Simulation summary

When LaRhAl2 (Cmcm) is calculated with PBEsol (remark: without LO-TO splitting), the maximum zone-center phonon frequency (no LO-TO splitting) is 313 1/cm.
When RbCrS2O8 (P-3, #147) is calculated with r2SCAN, the highest spin moment of any atom is 2.571 μB.
We ran HSE12s on PtPd5Ag4(110) (P4/mmm, #123) (d_slab = 5.9 Å) and found that its D(E) averaged from about 0.2 eV below to about 0.2 eV above EF is 0.462 states/eV per atom.
We ran HSEsol on WMoS3Te (Pm) and found that its calculated widest gap in the density of states around EF is 1.039 eV and its calculated occupied-unoccupied gap is 1.039 eV.